First-principles data

vacuum-separated ZrO2 (001) slab containing 6 cation planes and constructed from the antipolar orthorhombic structure (space group Pbca), Miller indices based on a 10.1 × 5.3 × 5.1 Å unit cell, unpassivated, 1 Sr_Zr + 1 V_O per 53 Å² cell, Sr in the surface cation layer by PBEsol on r2SCAN+rVV10 geometries (remark: not checked against measurements) => solution energy E_sol referenced to NaCl-type SrO and monoclinic ZrO2 -1.100 eV per Sr, doping-induced change in the vacuum level difference (dopant-side surface minus opposite surface) -0.58 eV
free-standing (111) slab of monoclinic (P21/c) Hf0.5Zr0.5O2 with 6 cation layers, Hf and Zr alternating plane by plane, bare surfaces, 1 Sr on Hf sites and 1 O vacancy per 49 Å² lateral cell, dopants in the middle layers by PBEsol on r2SCAN+rVV10 geometries (remark: not checked against measurements) => solution energy E_sol referenced to NaCl-type SrO and monoclinic HfO2 1.340 eV per Sr, absolute value of the change in the vacuum potential jump on dopant incorporation 0.32 eV